Calculated properties

aminated monoclinic HfO2(001), with 3.8 bridging NH2 and 3.8 bridging OH per nm², surface Hf atom (bonded to 6 O, and to O of the adsorbate; 1.6 Å below the adsorbate-free surface's top heavy atom) beside reacted H2O (split into OH (on Hf) and H (on N)), coverage 0.95 per nm² | PBEsol ΔSCF on r2SCAN+rVV10 geometries (remark: its lab check passed, but had no case like this; the surface is metastable, as it has a lower form; its calibration, in a metal, may not carry over; other products may be lower; less sure for a transition metal in a compound) | Hf 4f7/2 core-level binding energy (CLBE, from the surface's pre-adsorption vacuum level, aligned to one measured peak) 20.54 eV